Computed values

formula; symmetry; theory; result
MgZnCd2S3Se; Cm; r²SCAN; "directionally averaged hole effective mass (harmonic mean) 0.405 m0; highest Γ-point phonon frequency of the simulation cell 344.5 cm-1; ΔH_mix relative to MgCd₃S₃Se (Cm) and MgZn₃S₃Se (Cm) -0.083 meV per atom"
Au2SiSe3; Cmc21; r²SCAN; directionally averaged hole effective mass (harmonic mean) 0.796 m0